Calculated properties

Within r2SCAN on r2SCAN+rVV10 geometries, a surface Si atom (bonded to 3 N, and to Cl of the adsorbate; 0.3 Å below the adsorbate-free surface's top heavy atom) beside the adsorbed product of the step SiCl3* → SiCl2* + Cl* (earlier: Si2Cl6 dissociates at its bond to SiCl3; SiCl3 = trichlorosilyl) on bare β-Si3N4(0001) (coverage 0.67 per nm²) (remark: the surface is metastable, as it has a lower form; the product may have lower forms) is found to have a ground-state Bader charge of Si of 2.98 e and a net Bader charge of the core-ionized silicon atom, core-hole charge included of 2.76 e.

Substitutional S on the O site neighboring substitutional Zr on the Hf site in baddeleyite-type HfO2 (charge +1, spin 1/2, on the O site with 3 Hf at a mean 2.08 Å, about C1 symmetry, nucleus: O with 1 Zr at 2.06 Å and 2 Hf at 2.10 to 2.15 Å, 3.0 Å from the atom with the most spin) was studied in hybrid DFT (HSE06) (remark: this charge is never the stable one), where its ¹⁷O principal hyperfine coupling constant (smallest in magnitude) equals -2.24 MHz, its oxygen-17 hyperfine interaction tensor eigenvalue with the middle absolute value equals -2.28 MHz, its oxygen-17 hyperfine interaction tensor eigenvalue farthest from zero equals -13.8 MHz and its core contribution to the ¹⁷O Fermi contact term equals 3.00 MHz.

A Zn atom (bonded to 4 O; 3.48 Å from the defect) at an O vacancy (charge 0; the missing O was bonded to 1 In and 2 Zn; nearest metals Zn at 1.4 Å, Zn at 1.7 Å, In at 1.9 Å, Zn at 3.4 Å and Zn at 3.5 Å) in amorphous In-Zn oxide (In:Zn = 1:1) was studied in HSE06 on r2SCAN geometries (remark: such values missed their lab check; a learned potential made the glass), where its ⁶⁷Zn quadrupolar coupling constant C_Q equals 21.8 MHz.

the gas-phase protolysis Cu(dmap)2 + HN(CH3)2 → Cu(N(CH3)2)(dmap) + Hdmap (Hdmap: 1-dimethylamino-2-propanol, dmap: 1-dimethylamino-2-propoxide) was studied in ωB97M-V//ωB97X-D3(BJ) (remark: this method missed its lab check on activation energies; the saddle lies below the separated products), where its doublet TS enthalpy relative to isolated reactants (T = 298 K) equals 40.3 kJ/mol.

Ge impurity in ZrSi2 in Cmcm, #63 (rich limits from the elemental reference phases or the onset of spontaneous vacancy formation, neglecting secondary compound phases) was studied in optB86b-vdW on r2SCAN geometries (remark: not checked against measurements), where its equilibrium E_a for interstitial diffusion from the ground-state site, Zr-rich equals 5.52 eV and its equilibrium E_a for interstitial diffusion from the ground-state site, Si-rich equals 4.52 eV.

Within r2SCAN on r2SCAN+rVV10 geometries, a surface Co atom (bonded to 9 Co, and to N of the adsorbate; 0.2 Å above the adsorbate-free surface's top heavy atom; one of 2 alike) beside the adsorbed product of the step SiH3(NiPr2) → SiH3* + NiPr2* on clean Co(0001) surface (coverage 1.19 × 10¹⁴ cm⁻²) (remark: the product may have lower forms) is found to have a ground-state Bader charge of Co of 0.20 e, a net Bader charge of the core-ionized cobalt atom, core-hole charge included of 0.07 e, a local spin moment m_s(Co) in the ground state of 1.88 μ_B and a local spin moment m_s(Co) with the core hole present of 0.55 μ_B.

A suspended 0.56 nm diameter [10-10]-oriented nanowire of Re in P6_3/mmc, #194 (8 atoms per unit cell) was studied in RPBE on rescaled r2SCAN geometries, where its density of states at the Fermi level equals 1.16 states/(eV atom).

Zn on a lattice site in Si was studied in DD-RSH-CAM (remark: a charge may not be stable; a further charge may be stable), where its lowest stable net charge equals -2 e.

Within hybrid DFT (HSE06), substitutional Ga on the Si site neighboring the H interstitial in 4H-SiC (lowest-energy configuration for each charge state) (remark: the pair may not be bound; its two charges lie on unlike sites or axes; it may have changed its form; not checked against measurements) is found to have a defect level E(0/-2) − E_v, (001) biaxial strain of +2% of 2.512 eV.

Within r2SCAN ΔSCF on r2SCAN+rVV10 geometries, a surface Ti atom (bonded to 6 O; 1.6 Å below the adsorbate-free surface's top heavy atom) beside intact adsorbed HfCl4 on anatase TiO2(001) hydroxylated to 4.7 terminal OH groups/nm² (coverage 0.78 × 10¹⁴ cm⁻²) (remark: its lab check passed, but had no case like this; the real surface's full reconstruction is left out; less sure for a transition metal in a compound) is found to have an initial-state part of BE(Ti 2p3/2) − BE(substrate Ti 2p3/2) of 0.21 eV.

Within DFT-PBEsol, the band of the antisymmetric Ga-N stretch of N bonded to three Ga and Si (the higher in wavenumber of 2 such; one mode per cell) at the reacting site after the step SiMe3(NMe2) → SiMe3* + NMe2* on clean GaN(10-10) slab (lateral cell size 1.0 nm²) (remark: the product may have lower forms) is found to have a mean length of the bonds involved in the stretch of 1.978 Å.

a near-interface H-decorated B_C defect in the polar-face SiO2/4H-SiC stack (6.4 Å deep in 4H-SiC, interface 1, Si-face (0001) 4H-SiC/SiO2) was studied in hybrid DFT (HSE06) (remark: one site in one model; a metastable level; the passivant doesn't stay bonded at the defect; this method missed its lab check), where its defect level (-1/-2) above E_V of 4H-SiC equals 2.10 eV.

Within HSE06-D3(BJ)//r2SCAN+rVV10 with a ωB97M-V cluster correction, the reaction SnH3* + H* → SnH2* + H2(g) (elimination from an adsorbed fragment; the group's H leaves with the other site's H) at two bonded surface atoms (Ge-SnH3 and Ge-H) on otherwise H-terminated Si(110) (periodic cell with a 1.25 nm² cross section) (remark: not checked against measurements) is found to have an energy barrier of 1.87 eV.

A Cl atom (bonded to Nb; Cl-Nb 2.44 Å) of intact adsorbed NbCl5 on bare α-Al2O3(0001) (coverage 0.73 per nm²) was studied in PBEsol ΔSCF on r2SCAN+rVV10 geometries (remark: its lab check passed, but had no case like this; at best metastable, as a reacted form is lower; less sure, as electrons probably drifted into a level that the hole pulls down), where its E_B(Cl 2p3/2) (adsorbate-free surface E_vac = 0, calibrated to one experimental line) equals 202.92 eV.

The removal of one surface atom as Au(g) on O-adsorbed Au(111) (θ = 20.6 O/nm², initially adsorbate-free surface) (lateral cell area of 0.87 nm²) was studied in rev-vdW-DF2//r2SCAN+rVV10 (remark: not checked against measurements; a rebuilt layer, which a real surface needn't reach; an upper bound; its electronic state is in doubt), where its minimum removal energy over the sites sampled, any ligands coming from the surface equals 4.32 eV.

Within r2SCAN+rVV10, a short-circuited Pt(001)/BaTiO3(001)/Pt(001) capacitor with a tetragonal P4mm film (film of 17 cation planes ending in BaO, fcc Pt taking the film's in-plane lattice, abrupt single-domain model, one complete Pb layer replacing the outermost cations at the top interface, top interface at the head of P, planes counted from the tail-end interface) (remark: not checked against measurements) is found to have an out-of-plane polar cation–anion displacement in cation layer 7 of 0.12 Å, an out-of-plane polar cation–anion displacement in cation layer 8 of 0.14 Å, an out-of-plane polar cation–anion displacement in cation layer 9 of 0.12 Å, an out-of-plane polar cation–anion displacement in cation layer 10 of 0.13 Å, an out-of-plane polar cation–anion displacement in cation layer 11 of 0.12 Å and an out-of-plane polar cation–anion displacement in cation layer 12 of 0.13 Å.